Crystal, Case, Theory, Remark, "lg(k/s⁻¹) for the reaction starting from the adsorbed state, 250 °C"
amorphous SiO2 with 4.1×10¹⁴ OH/cm², "reaction Ru(PhEt)(Et-chd) → Ru(PhEt)* + Et-chd (Ru(PhEt)(Et-chd) = (1-ethyl-1,4-cyclohexadiene)(ethylbenzene)ruthenium) at a full inhibitor layer of (dimethylamino)trimethylsilane (bound by SiMe3(NMe2) + H* → SiC3H9* + C2H7N; 2.8 per nm²), less one molecule per cell,, 1.45 nm² cell, gas at 10 Pa", transition-state theory on ωB97M-V//r2SCAN+rVV10, "not checked against measurements; from a constrained structure, not a true saddle; one patch of a glass that a learned potential made; the constraint may raise the top; the slab has a lower form; the true top may be higher; with estimated vibrations", -11.8